Simulation summary

Crystal	Symmetry	Method	Result	experimental value
Ba2MgTeO6	Fm-3m	HSE06	calculated direct band gap 3.94 eV	-
MgCdS2	P-4m2	HSE06	calculated direct band gap 3.19 eV; calculated E_g^SOC 3.16 eV	-
Na2S4O6·2H2O	C2	r²SCAN+rVV10	formation energy from the elements -1.32 eV atom⁻¹	Na2S4O6(H2O)2 (phase not stated): formation enthalpy -550 kcal/mol, or -1.325 eV/atom (298 K)
SrBi2W4O16	C2/c	r²SCAN+rVV10	net magnetic moment μ 0.00 μB per atom	-